Calculations on a neutral boron interstitial defect (B_i) in tetragonal MgTi2Rh3 (space group P4/mmm, #123) (24-site supercell) with r²SCAN+SOC yield a near-Fermi-level density of states (DOS, window half-width ≈ 0.4 eV) of 0.566 states/eV per atom.

With rev-vdW-DF2, we obtain for a neutral tungsten-on-molybdenum antisite (W_Mo) in rhombohedral Nb2W3Mo2 (space group R-3m, #166) (28-site supercell) a near-Fermi-level density of states (DOS, window half-width ≈ 0.4 eV) of 0.469 states/eV per atom.

Calculations on monoclinic ordered Hf0.5Zr0.5N (space group C2/m, #12) with GGA-PBEsol yield a Debye temperature derived from elastic moduli of 580.8 K.

With r²SCAN, we obtain for a hafnium-on-zirconium substitution (Hf_Zr) (8-fold site) in hexagonal Zr5Ge3N (space group P6_3/mcm, #193) (x_Hf = 3.33%) an a-axis lattice constant of 7.992 Å, a c of 5.659 Å, an average bond length at the dopant site (8 nearest neighbors) of 2.808 Å and a relative variation of the volume per atom of -0.115 %.

With GGA-PBEsol, we obtain for the (11-20) surface of La2RhPtP2 (space group P-6m2) (6.2 Å film) a work function Φ of 3.61 eV.

With GGA-PBEsol, we obtain for a neutral yttrium-on-aluminum antisite (Y_Al) (site 2 of 2) in orthorhombic YSc2RhAl3Si2 (space group Amm2, #38) (36-atom cell, μi = μi(pure element)) a formation enthalpy of 2.05 eV.

With r²SCAN, we obtain for rhombohedral RhPt3 (space group R-3m, #166) a near-Fermi-level density of states (DOS, window half-width ≈ 0.2 eV) of 1.747 states/eV per atom and a mean Fermi speed of 3.710 10⁵ m/s.

Calculations on tetragonal Hf3Te (space group I-4, #82) with MS1 (remark: doubtful: it includes the strain energy of another functional's geometry) yield a formation energy of -0.40 eV atom⁻¹.

Calculations on Cd substituting for Pd in Pd3AuSn2Sb6 (space group R-3) (1 in 6) with MN15-L yield a near-Fermi-level density of states (DOS, window half-width ≈ 0.4 eV) of 0.449 states/eV per atom.

Calculations on a (11-20) slab of rhombohedral SrMg2Rh (space group R3m, #160) (slab thickness = 9.2 Å) with HSE yield a calculated Eg of 0.00 eV.

Calculations on orthorhombic Bi3AsS6 (space group Cmc2_1, #36) with BEEF-vdW yield a calculated maximum gap around the Fermi energy of 1.512 eV and a calculated E_LUMO − E_HOMO of 1.512 eV.

With PBEsol+DMFT, we obtain for a (110) slab of cubic MnAuCuAl (space group F-43m, #216) (slab thickness = 6.5 Å) a largest paramagnetic-state d-shell local moment at long times of 3.813 μ_B and a largest unscreened (instantaneous) d-shell local moment of 3.894 μ_B.

With HSE, we obtain for a (010) slab of triclinic V2Ni13 (space group P-1, #2) (slab thickness = 11.4 Å) (remark: doubtful: it includes the strain energy of another functional's geometry) a specific surface energy of 2.82 J m⁻².

Calculations on hexagonal Sc3Cu3SiGe2 (space group P-62m, #189) with GGA-PBEsol yield a near-Fermi-level density of states (DOS, window half-width ≈ 0.2 eV) of 0.187 states/eV per atom, a Voigt–Reuss–Hill shear modulus of 80.67 GPa, a VRH Young's modulus of 197.8 GPa, a C11 of 210.3 GPa, a C12 of 64.50 GPa and a C13 of 79.28 GPa.

Calculations on a (110) slab of tetragonal NbRu3Ge2 (space group P4/mmm, #123) (slab thickness = 8.5 Å) with HSE yield a near-Fermi-level density of states (DOS, window half-width ≈ 0.2 eV) of 0.295 states/eV per atom.

With r²SCAN, we obtain for an arsenic-on-tellurium substitution (As_Te) (site 3 of 5) in a sheet of In2Ga4Te5Se (on 1 of 15 sublattice sites) an energy of substitution of 1.46 eV.

With SevenNet-0 (machine-learned potential), we obtain for cubic NbMnFeAl (space group F-43m, #216) an incompressibility of 210 GPa.

Calculations on YPt2GaSi (space group P4/nmm) with GGA-PBEsol yield a C33 of 220.2 GPa, a C44 of 58.63 GPa, an isotropic Poisson ratio (VRH) of 0.398, a polycrystalline longitudinal sound velocity of 4.264 km/s, a S-wave velocity of the polycrystalline material of 1.758 km/s and a Debye temperature derived from elastic moduli of 228.4 K.

With r²SCAN, we obtain for a sulfur-on-tellurium substitution (S_Te) in cubic tin telluride (x_S = 12.5%) an a-axis lattice constant of 6.370 Å, an average bond length at the dopant site (6 nearest neighbors) of 3.113 Å and a relative variation of the volume per atom of -0.286 %.

Calculations on a (001) slab of tetragonal Sr2AlO4 (space group I4/mmm, #139) (slab thickness = 6.2 Å) with HSE yield a near-Fermi-level density of states (DOS, window half-width ≈ 0.2 eV) of 0.665 states/eV per atom.

Calculations on a tin-on-antimony substitution (Sn_Sb) in monoclinic Cs2PbSbH (space group P2_1/m, #11) (on 1 of 8 sublattice sites) with HSE06+SOC yield a calculated maximum gap around the Fermi energy of 0.730 eV, a calculated E_LUMO − E_HOMO of 0.730 eV, a net spin magnetisation per cell of 0.989 μ_B, a maximum local spin moment of 0.302 μ_B and a maximum on-site orbital magnetic moment (absolute value) of 0.001 μ_B.

With MACE-MPA-0 (machine-learned potential), we obtain for a (101) slab of tetragonal Ti4RuPd (space group P4/mmm, #123) (slab thickness = 8.7 Å) a specific surface energy of 2.20 J m⁻².

Calculations on a (001) slab of monoclinic FeNb2O6 (iron(II) niobate) (space group C2/m, #12) (slab thickness = 6.0 Å) with PBEsol+DMFT yield a calculated Eg of 1.89 eV. Experimentally, bulk FeNb2O6 (columbite, Pbcn) has an optical gap of 2.08 eV (Fe2+ to Nb5+ charge-transfer transition).

Calculations on a rhenium-on-copper substitution (Re_Cu) in orthorhombic SrCuO2 (space group Cmcm, #63) (on 1 of 8 sublattice sites) with BEEF-vdW yield a near-Fermi-level density of states (DOS, window half-width ≈ 0.4 eV) of 0.237 states/eV per atom, a spin polarization around the Fermi energy of 16.69 %, a net spin magnetisation per cell of 0.755 μ_B and a maximum local spin moment of 0.773 μ_B.

With HISS, we obtain for a (11-20) slab of trigonal Ir2Cu3Al3 (space group P3m1, #156) (slab thickness = 10.4 Å) (remark: doubtful: it includes the strain energy of another functional's geometry) a specific surface energy of 1.71 J m⁻².

Calculations on a (110) slab of tetragonal Sc5Pt4Zn (space group P4/mmm, #123) (slab thickness = 9.4 Å) with HSE yield a near-Fermi-level density of states (DOS, window half-width ≈ 0.2 eV) of 0.472 states/eV per atom.

With r²SCAN+SOC, we obtain for trigonal HfNb2V3N6 (space group P3m1, #156) a near-Fermi-level density of states (DOS, window half-width ≈ 0.4 eV) of 0.350 states/eV per atom.

Calculations on a lead-on-chromium substitution (Pb_Cr) in C15 NbCr2 (space group Fd-3m, #227) (on 1 of 16 sublattice sites) with HSE yield a near-Fermi-level density of states (DOS, window half-width ≈ 0.4 eV) of 0.582 states/eV per atom.

Calculations on trigonal Mg2Al2S2Se3 (space group P-3m1, #164) with PET-OMat-S+D3(BJ) (machine-learned potential) yield a formation energy of -1.17 eV atom⁻¹.

Calculations on TaPtAl (space group F-43m) with r²SCAN yield an average volume per atom of 18.3 Å³ per atom.

Calculations on a (010) slab of monoclinic HfTaNiSi2 (space group C2/m, #12) (slab thickness = 7.6 Å) with GGA-PBEsol yield a work function Φ of 4.47 eV.

Calculations on a (11-20) slab of trigonal RbLi2AcBi2 (space group P-3m1, #164) (slab thickness = 4.9 Å) with HSE yield a calculated Eg of 1.15 eV.